tetragonal Ge (P4<sub>3</sub>2<sub>1</sub>2, No. 96) ((001) in-plane biaxial strain of +3%, no out-of-plane cell relaxation) was studied in DFT (LDA), where its strain energy per atom equals 19.16 meV per atom and its half-trace of the in-plane stress tensor (compression negative) equals 4.877 GPa.

monoclinic In<sub>2</sub>Si<sub>2</sub>O<sub>7</sub> (C2/m, No. 12) (-2.4% uniaxial strain parallel to [010]) was studied in DFT-PBEsol, where its strain energy per atom equals 2.778 meV per atom and its uniaxial stress σ (positive in tension) equals -3.047 GPa.